Simulation summary

crystal	space group	system	method	remark	result	experimental value
As2Se3	C2/m	sheet, 2 layers	LDA	-	ionisation energy 5.38 eV	-
orthorhombic Ti-Ta-Co-Al compound TiTaCoAl₃	Amm2	(010) facet, 7.5 Å film	LDA	-	average DOS within approximately ±0.2 eV of the Fermi level 0.755 states/eV per atom; maximum atom-resolved spin moment 0.001 Bohr magnetons	-
NbMoS3Se	P3m1	-	GFN1-xTB (tight binding)	-	average DOS within approximately ±0.4 eV of the Fermi level 0.524 states/eV per atom	-
orthorhombic ordered Sn₀.₅Ge₀.₅O₂	Cmmm	-	GGA-PBE	-	calculated electronic band gap 0.67 eV	-
rhombohedral Ca₂IN	R-3m	(11-20) facet, 3.8 Å film	HSE06@PBE	-	electron affinity χ 1.77 eV	-
AgLiS	Cmcm	(100) surface, 4.5 Å film	GGA-PBE	-	electron affinity χ 3.00 eV	-
Bi	-	(11-20) film, about 12 Å thick, with In for the outermost Bi	HSEsol	doubtful: this k-mesh is coarse for a metal	work function Φ 3.94 eV	-
monoclinic O₁₀Sb₂TaV	Cm	-	LDA+U	-	harmonic average of the effective mass of holes over crystal directions 2.050 m0	-
In3AlP3Sb	Amm2	-	r²SCAN	-	atomic volume 26.5 Å³ per atom	-
rhombohedral AlCInTe	R3m	(11-20) facet, 7.1 Å film	GGA-PBE	doubtful: it includes the strain energy of another functional's geometry	specific surface energy 0.20 J/m^2	-
CrSi2-type tantalum digermanide	-	(0001) facet, 9.0 Å film	GGA-PBEsol	-	work function Φ 4.40 eV	-
IrCo3Ni2	P-3m1	(10-10) surface, 8.8 Å film	GGA-PBEsol	-	⟨dNN⟩ 2.414 angstrom; film thickness (nucleus to nucleus) 7.696 angstrom; shortest nearest-neighbor distance 2.363 angstrom	-
Ge2SbAsTe5	P3m1	neutral Sb-on-As antisite, 36-atom cell, from the pure elements	rev-vdW-DF2	-	E_f -0.24 eV	-
monoclinic HfS₂TaTe₂	P2/m	2D sheet, 2 layers	PBE+D3(BJ)	-	average DOS within approximately ±0.2 eV of the Fermi level 0.506 states/eV per atom	-
gamma-CuBr	F-43m	(110) surface, 3.9 Å film	revPBE+U	-	calculated minimum direct energy gap 2.145 eV	bulk CuBr (γ, F-43m): band gap 2.91 eV (298 K, direct)
NiAs-type manganese monoantimonide	-	(10-10) facet, 7.1 Å film	GGA-PBE	-	average DOS within approximately ±0.2 eV of the Fermi level 0.597 states/eV per atom; spin polarization ratio near the Fermi energy 8.97 %; maximum atom-resolved spin moment 3.422 Bohr magnetons	-